DFT results

tetragonal AlZr [P4/mmm]; DFT (PBE); volume 19.3 Å³ per atom
trigonal As₂In₃N [P3m1]; DFT (PBEsol); volume 23.6 Å³ per atom
cubic Co₄NbTi [F4̄3m], Ni-on-Co substitution (Ni(Co)), site fraction 1/16; DFT (PBE); DOS near EF (about ±0.4 eV) 1.509 states/eV per atom; degree of spin polarisation around EF -11.14 %; maximum atom-resolved spin moment 0.465 Bohr magnetons
rhombohedral AlInO₃ [R3c], Si-on-Al substitution (Si(Al)), site fraction 1/8; DFT (PBE); theoretical max. energy gap near EF 2.257 eV; theoretical ε(lowest unoccupied) − ε(highest occupied) 0.000 eV
monoclinic Ni₅Pd [P2/m]; DFT (PBEsol); separation of the closest pair of atoms 2.420 Å
Li5AgCl6 [C2/m]; HSE03; theoretical max. energy gap near EF 5.111 eV; theoretical ε(lowest unoccupied) − ε(highest occupied) 5.111 eV
monoclinic ordered Bi₂Se₀.₅S₂.₅ [Pm]; revPBE+D3; theoretical Eg (direct) 0.542 eV
cobalt monoaluminide (CoAl), slab model of the (110) surface, ca. 10 Å thick, outermost aluminum exchanged for gallium; DFT (PBE); E_vac − EF 4.82 eV
triclinic Al₂As₄Ga₃InP₂ [P1]; PET-MAD-S 1.6 (machine-learned potential); bulk elastic modulus 67 GPa
Mo [Im-3m], Hf substituting for Mo, 1 in 32; LAK (remark: doubtful: it includes the strain energy of another functional's geometry); substitution energy E_sub -0.50 eV
orthorhombic ordered Cd₀.₅Hg₀.₅Te [Pmc2₁], (110) face, 8.0-Å-thick slab; PET-OMat-S (machine-learned potential); surface energy 0.12 J/m²
Zr3Ti2Si3 [P63/mcm], Hf substituting for Ti, 25% Hf; DFT (PBE); DOS near EF (about ±0.4 eV) 0.590 states/eV per atom